Compound  Symmetry  Case  Theory  Remark  Result
monoclinic hafnium oxide  -  Fe at the Hf position, charge +2, spin 3, about C1 symmetry, nucleus: O with 1 Fe at 2.04 Å and 3 Hf at 2.11 to 2.22 Å, 2.04 Å from the atom with the most spin  r²SCAN on HSE06 geometries  a lower, rearranged state exists  quadrupole coupling eQVzz/h of ¹⁷O -1.83 MHz; net spin on the atom (in its Voronoi cell) 0.133 electrons
α-alumina  -  Y at the Al position, charge +1, spin 1/2, about C1 symmetry, nucleus: O with 4 Al at 1.87 to 2.01 Å, 2.49 Å from the atom with the most spin  PBEsol on HSE06 geometries  the sign means little, as η is near 1  quadrupole coupling eQVzz/h of ¹⁷O 1.06 MHz
alpha-quartz SiO2  P3221  B on Si's site next to N on O's site, charge 0, spin 1, about C1 symmetry, nucleus: O with 2 Si at 1.59 to 1.62 Å, 2.63 Å from the atom with the most spin  r²SCAN on HSE06 geometries  the ground state is unsure; HSE06, which gave the structure, may spread the hole too far  quadrupole coupling eQVzz/h of ¹⁷O -4.94 MHz; net spin on the atom (in its Voronoi cell) 0.034 electrons
IGZO (InGaZnO4)  No. 10  Zn vacancy defect, Ga and Zn ordered in rows, charge -1, spin 1/2, about Cs symmetry, nucleus: O with 2 Ga at 1.84 Å and 1 Zn at 2.16 Å, 3.06 Å from the atom with the most spin  r²SCAN on HSE06 geometries  this charge is never the stable one  quadrupole coupling eQVzz/h of ¹⁷O -4.22 MHz; net spin on the atom (in its Voronoi cell) 0.072 electrons
HfSiO4  I41/amd  N on O's site, charge 0, spin 1/2, about Cs symmetry, nucleus: O with 1 Si at 1.62 Å and 2 Hf at 2.11 to 2.26 Å, 2.81 Å from the atom with the most spin, mean of 2 alike  DD-PBE0 on HSE06 geometries  the sign means little, as η is near 1  quadrupole coupling eQVzz/h of ¹⁷O 2.70 MHz